Calculated properties

Formula & Space group & Case & Functional & Remark & Result \\
\hline
wurtzite AlN & P63mc & O on N's site next to Si on Al's site, charge +1, spin 1/2, about Cs symmetry, nucleus: Al with 4 N at 1.87 to 1.90 Å, 6.38 Å from the atom with the most spin, mean of 2 alike & DD-PBE0 on HSE06 geometries & this charge is never the stable one & ²⁷Al quadrupolar coupling constant 2.09 MHz; site spin magnetisation (Voronoi-cell integration) 0.001 electrons \\
rearranged form of amorphous Al2O3 with F & - & one impact of a neutral 15 eV Ar atom, incident along the normal, on a line that passes 1.32 Å from F 0.7 Å above the top and 1.45 Å from Al 0.5 Å below the top, slab at 0 K, depths below the host's highest atom, negative above it & r2SCAN molecular dynamics & one trajectory, not a mean; a learned potential made the glass & E_kin,slab(t = 47 fs) 4.47 eV; E_kin,slab(t = 59.9 fs) 4.16 eV; E_kin,slab(t = 100.2 fs) 4.83 eV; E_kin,slab(t = 136.2 fs) 5.85 eV; E_kin,slab(t = 154.2 fs) 4.95 eV; E_kin,slab(t = 190.2 fs) 4.82 eV \\
wurtzite BeO & P63mc & Li on Be's site next to Li on Be's site, in its lowest form at each charge & HSE & not checked against measurements & relaxation volume in charge state +1 with the Fermi level at the valence band maximum 12.2 Å^3; ΔV_rel (q = +1, EF = EC) 20.2 Å^3; slope of defect formation energy vs. (001) biaxial tensile strain, charge state +1, Fermi level at VBM -167 meV/%; dE_f/dε for uniaxial stress ∥ [100] (ε > 0 in tension, q = +1, EF = E_VBM, min. over orientations) -126 meV/%; maximum strain derivative of the defect formation energy over orientations, uniaxial tension along [100], charge state +1, Fermi level at the VBM 42 meV/% \\
dried a-SiO2 slab with a free OH coverage of 1.4 nm⁻² and strained Si exposed at the surface & - & surface O atom (bonded to 2 Si, and to Hf of the adsorbate; 0.5 Å below the adsorbate-free surface's top heavy atom) beside intact adsorbed HfCp2Cl2, at a coverage of 0.69/nm² & r2SCAN ΔSCF on r2SCAN+rVV10 geometries & its lab check passed, but had no case like this; one small patch, and a learned potential made the glass; the surface is metastable, as it has a lower form & BE(O 1s) relative to E_vac of the surface prior to adsorption (single-line experimental calibration) 537.40 eV; XPS chemical shift of O 1s from the substrate component -0.77 eV; initial-state part of BE(O 1s) − BE(substrate O 1s) 0.18 eV; final-state (screening) contribution to the O 1s binding energy shift from the substrate line -0.95 eV \\
In-Ga-O in the amorphous phase (In:Ga at. ratio 1:2) & - & O atom (bonded to 1 In and 2 Ga; 2.95 Å from the defect) at an O vacancy (charge +2; the missing O was bonded to 2 Ga; nearest metals Ga at 1.9 Å, Ga at 2.7 Å, Ga at 2.8 Å, In at 2.8 Å and Ga at 3.1 Å) & LAK on r2SCAN geometries & such values missed their lab check; a learned potential made the glass & ¹⁷O NMR quadrupolar coupling parameter C_Q 4.32 MHz \\
amorphous 1:1:2 indium-gallium-zinc oxide & - & O atom (bonded to 1 In, 1 Ga and 2 Zn; 3.06 Å from the defect) at an O vacancy (charge 0; the missing O was bonded to 2 In, 1 Ga and 1 Zn; nearest metals Ga at 1.6 Å, In at 1.9 Å, Zn at 2.3 Å, In at 2.7 Å and Ga at 3.0 Å) & HSE06 on r2SCAN geometries & such values missed their lab check; a learned potential made the glass; includes a lasting rearrangement of the glass & ¹⁷O NMR quadrupolar coupling parameter C_Q 3.23 MHz \\
a 2-atom Mg cluster on bare GaAs(110) & - & lowest flat-lying form & r2SCAN+rVV10 & - & minimum Mg–Mg distance within the cluster 3.04 Å; nearest-neighbor distance to a surface Ga atom 2.58 Å; cluster charge by Bader (QTAIM) partitioning 2.55 e; cluster-projected net spin moment, Hirshfeld scheme 0.0 Bohr magnetons; adhesion energy relative to the free cluster frozen in its supported geometry (positive = bound) 2.88 eV \\
Ru2Al3 & I4/mmm & dissolved In, chemical potentials bounded by the elemental phases or spontaneous vacancy formation, competing compounds not considered & r²SCAN & this method missed its lab check; this route is in doubt & activation energy for Ru-vacancy-mediated diffusion at equilibrium under Ru-rich conditions, referenced to the most stable site 7.79 eV; equilibrium activation energy Q for diffusion via Al vacancies in the Ru-rich limit, measured from its lowest-energy site 3.21 eV; equilibrium activation energy Q for diffusion via Ru vacancies in the Al-rich limit, measured from its lowest-energy site 3.76 eV; activation energy for Al-vacancy-mediated diffusion at equilibrium under Al-rich conditions, referenced to the most stable site 5.57 eV \\
boron nitride & F-43m & N-site Si (Si_N), q = +2, 3 unpaired spins & PBEsol (partly with r2SCAN force constants) + T-matrix & not checked against measurements; the defect's scattering is probably a little low; a charged defect's resonance can depend on the cell's size; leaves out scattering by the defect's spin or reorientation; from a small supercell, whose images affect the defect strongly & lowest phonon scattering resonance frequency (sharp or broad) from phase-shift analysis 9.6 THz \\
pristine C54 TiSi2(001) & - & surface Si atom (bonded to 4 Ti, and to Hf of the adsorbate; 0.1 Å above the adsorbate-free surface's top heavy atom) beside intact adsorbed HfCp(NMe2)3, at a coverage of 0.64/nm² & r2SCAN ΔSCF on r2SCAN+rVV10 geometries & its lab check passed, but had no case like this; the thin slab distorts; the surface is metastable, as it has a lower form; partly dissociated, with a bond stretched by over 18%; at best metastable, as a reacted form is lower & Si 2p3/2 core-level binding energy relative to EF (calibrated against one experimental peak) 99.07 eV; XPS chemical shift of Si 2p3/2 from the substrate component 0.09 eV; initial-state part of BE(Si 2p3/2) − BE(substrate Si 2p3/2) 0.23 eV; final-state (screening) contribution to the Si 2p3/2 binding energy shift from the substrate line -0.14 eV \\
hydroxylated monoclinic HfO2(001) surface (7.6 bridging OH/nm²) & - & Cl atom (in Cl2Hf; bonded to Hf) of the adsorbed product of the step O-H* + O-HfCl3* → (O)2HfCl2* + HCl (earlier: HfCl4 binds at O-H and loses Cl as HCl), at a coverage of 0.95/nm² & r2SCAN ΔSCF on r2SCAN+rVV10 geometries & its lab check passed, but had no case like this; the product may have lower forms & BE(Cl 2p3/2) relative to E_vac of the surface prior to adsorption (single-line experimental calibration) 203.72 eV \\
one Ga atom adsorbed on Si(111) with each topmost Si atom capped by a single H & - & - & transition-state theory on PBEsol with r2SCAN+rVV10's prefactor & the same calculation in r2SCAN+rVV10 missed its lab check on barriers & rate constant k_hop(25 °C) per path, easiest direction 1.3e+10 s⁻¹; rate constant k_hop(100 °C) per path, easiest direction 3.4e+10 s⁻¹ \\
reaction Rh(EtCp)(chd)* + O* → Rh(chd)* + cyclo[C(CH2CH3)(O)CHCHCHCH]* on Rh(111) precovered with 7.6 O per nm² & - & 1.57 nm² cell, chd: 1,3-cyclohexadiene & optB88-vdW//rev-vdW-DF2 & the same calculation in rev-vdW-DF2 missed its lab check on clean surfaces' barriers; the layer rearranges into a lower form than its reference; includes a transfer of charge that depends on the cell, and is probably overstated; the layer has a lower arrangement that the search missed; the layer rearranges into a higher form than its reference, and a lower one may exist; the search may have missed a lower arrangement of the layer; the path may rise further; only an estimate, as no saddle converged & activation barrier with respect to the separately adsorbed reactants 1.72 eV \\
adsorbate-free GaN(10-10) & - & reaction NH2N(CH3)2(g) → NH2* + N(CH3)2* (dissociative adsorption; NH2 goes to the N atom and N(CH3)2 to the Ga atom) at two top atoms that face each other across a trough (bare Ga and bare N), slab model with a 1.32 nm² lateral cell & HSE06-D3(BJ)//r2SCAN+rVV10 & not checked against measurements & E_ads before reaction (negative = bound) -2.29 eV; reaction energy relative to the separated reactants -1.61 eV \\
W(110)-(2×1) with 0.5 ML of O in threefold hollow sites & - & C atom (in C6H14N; bonded to H, N and 2 C; C-N 1.51 Å, C-C 1.53 Å) of the adsorbed product of the step SiH3(NiPr2) → SiH3* + NiPr2*, at a coverage of 0.88/nm² & RPBE ΔSCF on r2SCAN+rVV10 geometries & not checked against measurements; the product may have lower forms & core-level C 1s binding-energy shift (relative to C bonded to H, N and 2 C in gaseous SiH3(NiPr2), after adding the adsorbate-free surface's work function) -1.42 eV \\
the gas-phase protolysis V(N(CH3)2)4 + CH3OH → V(N(CH3)2)3(CH3O) + HN(CH3)2 & - & - & transition-state theory with Eckart tunneling on ωB97M-V//ωB97X-D3(BJ) & this method missed its lab check on rates & log10 of the fraction of collisions leading to reaction at 100 °C (high-pressure limit) -7.8; log10 of the fraction of collisions leading to reaction at 200 °C (high-pressure limit) -7.4; log10 of the fraction of collisions leading to reaction at 300 °C (high-pressure limit) -7.1; log10 of the fraction of collisions leading to reaction at 400 °C (high-pressure limit) -6.9 \\
(0001)-oriented β-Si3N4 capped with Cl and NH at respective areal densities of 6.0 and 6.0 per nm² & - & etch step (*N)2SiCl2 + HF(g) → (*N)SiCl2F + *NH (HF breaking the Si-N back bond; once the site has reacted with 1 HCl; the site also has a dative bond to *NH2), simulation box with 1.50 nm² in-plane area & transition-state theory on HSE06-D3(BJ)//r2SCAN+rVV10 & r2SCAN+rVV10 missed its lab check on barriers; a barrierless path may exist; includes the relief of any strain from the step before & log10 of the elementary-step rate per free surface site in s⁻¹ from the gas at p = 1 Torr and T = 25 °C -8.7; log10 of the elementary-step rate per free surface site in s⁻¹ from the gas at p = 1 Torr and T = 250 °C -4.1; log10 of the elementary-step rate per free surface site in s⁻¹ from the gas at p = 1 Torr and T = 600 °C -1.5 \\
Si vacancy near the HfO2/Si(001) interface & - & 0.3 Å into the Si from interface 2, the lower (001) face of Si against HfO2, at a site bonded to 2 O + 2 Si & HSE & one site in one model; one charge is only metastable; includes a wider rearrangement of the stack; this method missed its lab check & (0/-1) charge transition level above the Si VBM 1.31 eV; distance of the (0/-1) trap level below EC of Si -0.18 eV; thermodynamic transition level ε(0/-1) relative to the valence band maximum of amorphous HfO2 4.17 eV; trap level (0/-1) below EC of a-HfO2 1.38 eV \\
palladium silicide & P-62m & Pd-site Nb (Nb_Pd), lowest-energy inequivalent site & r²SCAN & not checked against measurements & solution energy of Nb relative to bulk Nb and bulk Pd 0.85 eV \\
aluminum arsenide & - & Al-site Re (Re_Al) & r²SCAN & - & dNN(Re–As) at q = +2 2.42 Å; off-center displacement of Re (charge state +2) 0.05 Å; dNN(Re–As) at q = +1 2.43 Å; off-center displacement of Re (charge state +1) 0.04 Å; dNN(Re–As) at q = 0 2.42 Å; off-center displacement of Re (charge state 0) 0.02 Å \\
reaction Mo(C6H6)* → Mo* + C6H6* on Mo/Si-terminated tetragonal MoSi2(110) & - & - & rev-vdW-DF2 & this method missed its lab check & forward barrier Ea,fwd, referenced to the adsorbed reactant 1.98 eV \\
rutile tin dioxide & - & Sn-site Ir (Ir_Sn), charge +2, spin 1/2, about D2h symmetry, nucleus: Ir with 6 O at 1.87 to 1.95 Å, part of the defect and with the most spin & HSE & - & site spin magnetisation (Voronoi-cell integration) 0.569 electrons; integrated s spin density inside the atomic PAW sphere 0.029 electrons; site-projected net spin of p character (PAW sphere) 0.004 electrons; d contribution to the site's PAW-sphere spin magnetisation 0.584 electrons \\
TaC & Fm-3m & Fe migration by the vacancy mechanism, on C's site, paired with a vacancy of C & PBEsol on r2SCAN geometries & the same calculation in r2SCAN missed its lab check & Ea for diffusion at constant cv 2.29 eV \\
reaction Ru(EtCp)2* → Ru(EtCp)* + (EtCp)* on Ru(0001) precovered with 3.8 CO per nm² & - & slab area 1.59 × 10⁻¹⁴ cm² per cell & RPBE//rev-vdW-DF2 & the saddle is mainly another motion than the bond's breaking; the reactant is unbound in this method, so this means little & forward barrier Ea,fwd, referenced to the adsorbed reactant 1.60 eV \\